DFT results

the gas-phase ligand exchange MoCp2Cl2 + AlH3 → MoHCpCl2 + AlH2Cp | ωB97M-V//ωB97X-D3(BJ) | Eckart tunneling enhancement factor at 100 °C for the highest TS of the reaction on the triplet surface: 1 | Eckart tunneling enhancement factor at 200 °C for the highest TS of the reaction on the triplet surface: 1 | Eckart tunneling enhancement factor at 300 °C for the highest TS of the reaction on the triplet surface: 1 | Eckart tunneling enhancement factor at 400 °C for the highest TS of the reaction on the triplet surface: 1
gas-phase abstraction Si(CH3)3(N(CH3)2) + NH2 → Si(CH2)(CH3)2(N(CH3)2) + NH3 | ωB97M-V//ωB97X-D3(BJ) | Eckart tunnelling correction κ for the highest-energy TS at 100 °C: 8.7 | Eckart tunnelling correction κ for the highest-energy TS at 200 °C: 3.7 | Eckart tunnelling correction κ for the highest-energy TS at 300 °C: 2.4 | Eckart tunnelling correction κ for the highest-energy TS at 400 °C: 1.9
the gas-phase reaction Hf(CH3)2Cp2 + Si(OH)3(Si(OH)3) → Hf(Si(OH)3)(CH3)2Cp + Si(OH)3(cyclo[CHCHCHCHCH]), second reactant: a molecular model of an oxygen vacancy, which is an Si-Si bond; surface modeled: silica | ωB97M-V//ωB97X-D3(BJ) (remark: another of the model's groups binds in the highest saddle, which may lie too low) | Eckart tunnelling correction κ for the highest-energy TS at 100 °C: 1 | Eckart tunnelling correction κ for the highest-energy TS at 200 °C: 1 | Eckart tunnelling correction κ for the highest-energy TS at 300 °C: 1 | Eckart tunnelling correction κ for the highest-energy TS at 400 °C: 1
gas-phase protolysis Pt(MeCp)(CH3)3 + CH3C(O)OH → Pt(CH3C(O)O)(MeCp)(CH3)2 + CH4 | ωB97M-V//ωB97X-D3(BJ) | Eckart tunnelling correction κ for the highest-energy TS at 100 °C: 4.3 | Eckart tunnelling correction κ for the highest-energy TS at 200 °C: 2.3 | Eckart tunnelling correction κ for the highest-energy TS at 300 °C: 1.7 | Eckart tunnelling correction κ for the highest-energy TS at 400 °C: 1.5
gas-phase reaction Ru(cyclo[CHCHCHCHN])(EtCp) + C6H5OH → Ru(OC6H5)(cyclo[CHCHCHCHN]) + EtCpH, second reactant: a molecular model of a phenolic hydroxyl; surface modeled: an oxidised carbon mask, or a resist; EtCpH: 1-ethylcyclopentadiene | ωB97M-V//ωB97X-D3(BJ) | Eckart tunnelling correction κ for the highest-energy TS at 100 °C: 1 | Eckart tunnelling correction κ for the highest-energy TS at 200 °C: 1 | Eckart tunnelling correction κ for the highest-energy TS at 300 °C: 1 | Eckart tunnelling correction κ for the highest-energy TS at 400 °C: 1
the gas-phase oxidative addition Ru(cod)(CO)2 + SiH2Cl2 → Ru(SiH2Cl)(cod)Cl(CO)2, cod: 1,5-cyclooctadiene | ωB97M-V//ωB97X-D3(BJ) | Eckart tunnelling correction κ for the highest-energy TS at 100 °C: 1 | Eckart tunnelling correction κ for the highest-energy TS at 200 °C: 1 | Eckart tunnelling correction κ for the highest-energy TS at 300 °C: 1 | Eckart tunnelling correction κ for the highest-energy TS at 400 °C: 1
vapor-phase conversion of SnCl4 to Sn(CH3C(O)O)Cl3 by protonolysis with CH3C(O)OH (byproduct HCl) | ωB97M-V//ωB97X-D3(BJ) | Eckart tunnelling correction κ for the highest-energy TS at 100 °C: 1 | Eckart tunnelling correction κ for the highest-energy TS at 200 °C: 1 | Eckart tunnelling correction κ for the highest-energy TS at 300 °C: 1 | Eckart tunnelling correction κ for the highest-energy TS at 400 °C: 1
gas-phase reaction Hf(CH3O)(MeCp)2(CH3) + SiH3OSiOSiH3 → Hf(Si(CH3)(OSiH3)2)(CH3O)(MeCp)2, second reactant: a molecular model of a twofold Si, which is a silylene; surface modeled: silica | ωB97M-V//ωB97X-D3(BJ) | Eckart tunnelling correction κ for the highest-energy TS at 100 °C: 1 | Eckart tunnelling correction κ for the highest-energy TS at 200 °C: 1 | Eckart tunnelling correction κ for the highest-energy TS at 300 °C: 1 | Eckart tunnelling correction κ for the highest-energy TS at 400 °C: 1
gas-phase proton-transfer reaction SiHCl3 + (CH3)3CNH2 → SiHCl2NHC(CH3)3 + HCl | ωB97M-V//ωB97X-D3(BJ) | Eckart tunnelling correction κ for the highest-energy TS at 100 °C: 1 | Eckart tunnelling correction κ for the highest-energy TS at 200 °C: 1 | Eckart tunnelling correction κ for the highest-energy TS at 300 °C: 1 | Eckart tunnelling correction κ for the highest-energy TS at 400 °C: 1
gas-phase ligand exchange Ti(CH3)2Cp2 + Zn(C2H5)2 → Ti(C2H5)(CH3)Cp2 + Zn(C2H5)(CH3) | ωB97M-V//ωB97X-D3(BJ) | Eckart tunnelling correction κ for the highest-energy TS at 100 °C: 1 | Eckart tunnelling correction κ for the highest-energy TS at 200 °C: 1 | Eckart tunnelling correction κ for the highest-energy TS at 300 °C: 1 | Eckart tunnelling correction κ for the highest-energy TS at 400 °C: 1
the gas-phase ligand exchange PtF6 + In(CH3)3 → Pt(CH3)F5 + In(CH3)2F | ωB97M-V//ωB97X-D3(BJ) | Eckart tunnelling correction κ for the highest-energy TS at 100 °C: 1 | Eckart tunnelling correction κ for the highest-energy TS at 200 °C: 1 | Eckart tunnelling correction κ for the highest-energy TS at 300 °C: 1 | Eckart tunnelling correction κ for the highest-energy TS at 400 °C: 1
gas-phase protolysis Sc(Me-amd)Cp2 + HCl → Sc(Me-amd)CpCl + CpH, Me-amd: N,N'-dimethylacetamidinate | ωB97M-V//ωB97X-D3(BJ) | Eckart tunnelling correction κ for the highest-energy TS at 100 °C: 1.8 | Eckart tunnelling correction κ for the highest-energy TS at 200 °C: 1.5 | Eckart tunnelling correction κ for the highest-energy TS at 300 °C: 1.3 | Eckart tunnelling correction κ for the highest-energy TS at 400 °C: 1.2
bimolecular gas-phase exchange VCl4 + SiH2I2 → VCl3I + SiH2ClI | ωB97M-V//ωB97X-D3(BJ) | Eckart tunnelling correction κ for the highest-energy TS at 100 °C: 1 | Eckart tunnelling correction κ for the highest-energy TS at 200 °C: 1 | Eckart tunnelling correction κ for the highest-energy TS at 300 °C: 1 | Eckart tunnelling correction κ for the highest-energy TS at 400 °C: 1
the gas-phase ligand exchange SiBr3CH3 + Al(CH3)3 → SiBr2(CH3)2 + Al(CH3)2Br | ωB97M-V//ωB97X-D3(BJ) | Eckart tunnelling correction κ for the highest-energy TS at 100 °C: 1 | Eckart tunnelling correction κ for the highest-energy TS at 200 °C: 1 | Eckart tunnelling correction κ for the highest-energy TS at 300 °C: 1 | Eckart tunnelling correction κ for the highest-energy TS at 400 °C: 1
gas-phase protolysis NbCp(CO)4 + HCl → NbCl(CO)4 + CpH | ωB97M-V//ωB97X-D3(BJ) | Eckart tunnelling correction κ for the highest-energy TS at 100 °C: 1.1 | Eckart tunnelling correction κ for the highest-energy TS at 200 °C: 1 | Eckart tunnelling correction κ for the highest-energy TS at 300 °C: 1 | Eckart tunnelling correction κ for the highest-energy TS at 400 °C: 1
gas-phase ligand exchange Ru(CH2CHCH2)2(cod) + SiH3N(CH3)2 → Ru(CH2CHCH2)(N(CH3)2)(cod) + SiH3CH2CHCH2, cod: 1,5-cyclooctadiene | ωB97M-V//ωB97X-D3(BJ) | Eckart tunnelling correction κ for the highest-energy TS at 100 °C: 1 | Eckart tunnelling correction κ for the highest-energy TS at 200 °C: 1 | Eckart tunnelling correction κ for the highest-energy TS at 300 °C: 1 | Eckart tunnelling correction κ for the highest-energy TS at 400 °C: 1
vapor-phase conversion of RuCl4 and N2O to RuOCl4 and N2 via oxygen transfer | ωB97M-V//ωB97X-D3(BJ) (remark: spin-contaminated) | Eckart tunnelling correction κ for the highest-energy TS at 100 °C: 1.5 | Eckart tunnelling correction κ for the highest-energy TS at 200 °C: 1.3 | Eckart tunnelling correction κ for the highest-energy TS at 300 °C: 1.2 | Eckart tunnelling correction κ for the highest-energy TS at 400 °C: 1.1
gas-phase protolysis Pt(MeCp)(CH3)Cl2 + HCl → Pt(MeCp)Cl3 + CH4 | ωB97M-V//ωB97X-D3(BJ) | Eckart tunnelling correction κ for the highest-energy TS at 100 °C: 1.1 | Eckart tunnelling correction κ for the highest-energy TS at 200 °C: 1 | Eckart tunnelling correction κ for the highest-energy TS at 300 °C: 1 | Eckart tunnelling correction κ for the highest-energy TS at 400 °C: 1
bimolecular gas-phase exchange TaHF4 + SiH4 → TaH2F3 + SiH3F | ωB97M-V//ωB97X-D3(BJ) | Eckart tunnelling correction κ for the highest-energy TS at 100 °C: 1.1 | Eckart tunnelling correction κ for the highest-energy TS at 200 °C: 1 | Eckart tunnelling correction κ for the highest-energy TS at 300 °C: 1 | Eckart tunnelling correction κ for the highest-energy TS at 400 °C: 1
gas-phase proton-transfer reaction Pt(CH3)2(CO)2 + N2H4 → Pt(NH2NH)(CH3)(CO)2 + CH4 | ωB97M-V//ωB97X-D3(BJ) | Eckart tunnelling correction κ for the highest-energy TS at 100 °C: 9.5 | Eckart tunnelling correction κ for the highest-energy TS at 200 °C: 3.2 | Eckart tunnelling correction κ for the highest-energy TS at 300 °C: 2.1 | Eckart tunnelling correction κ for the highest-energy TS at 400 °C: 1.7
the gas-phase protolysis W(OH)Br4 + H2O → W(OH)2Br3 + HBr | ωB97M-V//ωB97X-D3(BJ) | Eckart tunnelling correction κ for the highest-energy TS at 100 °C: 1.3 | Eckart tunnelling correction κ for the highest-energy TS at 200 °C: 1.2 | Eckart tunnelling correction κ for the highest-energy TS at 300 °C: 1.1 | Eckart tunnelling correction κ for the highest-energy TS at 400 °C: 1.1
gas-phase proton-transfer reaction SiCl3OCH3 + CH3OH → SiCl2(OCH3)2 + HCl | ωB97M-V//ωB97X-D3(BJ) | Eckart tunnelling correction κ for the highest-energy TS at 100 °C: 1 | Eckart tunnelling correction κ for the highest-energy TS at 200 °C: 1 | Eckart tunnelling correction κ for the highest-energy TS at 300 °C: 1 | Eckart tunnelling correction κ for the highest-energy TS at 400 °C: 1
the gas-phase protolysis Pt(CH3)3Cp + N2H4 → Pt(NH2NH)(CH3)3 + CpH | ωB97M-V//ωB97X-D3(BJ) | Eckart tunnelling correction κ for the highest-energy TS at 100 °C: 1 | Eckart tunnelling correction κ for the highest-energy TS at 200 °C: 1 | Eckart tunnelling correction κ for the highest-energy TS at 300 °C: 1 | Eckart tunnelling correction κ for the highest-energy TS at 400 °C: 1
bimolecular gas-phase exchange WO(CH3)3F + Al(CH3)3 → WO(CH3)4 + Al(CH3)2F | ωB97M-V//ωB97X-D3(BJ) | Eckart tunnelling correction κ for the highest-energy TS at 100 °C: 1 | Eckart tunnelling correction κ for the highest-energy TS at 200 °C: 1 | Eckart tunnelling correction κ for the highest-energy TS at 300 °C: 1 | Eckart tunnelling correction κ for the highest-energy TS at 400 °C: 1